First-principles data

CaMg3Cd12Te16 (I-43m) | HSEsol | computed E_g (with SOC) 1.63 eV | density 5.30 g/cm^3 | energy relative to competing phases 28 meV per atom
beta-V2N (P-31m), dilute Cr solute | r²SCAN | enthalpy of solution of Cr 0.60 eV | solution energy of Cr at the solubility limit 0.60 eV | V(cell with one Cr solute) − V(pristine cell) -0.4 Å3
monoclinic BaGa₂O₄ (P2₁, monoclinic) | HSE06 | computed E_g^dir 4.95 eV
monoclinic NaSbBr₄ (C2/c, monoclinic) | r2SCAN+rVV10 | average volume per atom 31.8 A^3/atom
Rh2Sn3 (P63/mmc) | r²SCAN | density 9.14 g/cm^3 | energy relative to competing phases 44 meV per atom | E_coh per atom 4.53 eV atom⁻¹ | DOS at E_F 0.33 per eV per atom
orthorhombic RbBaPS₄ (Pnma, orthorhombic) | HSE06 | average volume per atom 29.2 A^3/atom
orthorhombic Y₂Rh₂Si (Immm, orthorhombic) | r²SCAN | average volume per atom 19.5 A^3/atom
orthorhombic Sc₅Ga₂Sb (Cmcm, orthorhombic) | r²SCAN | computed E_gap 0.00 eV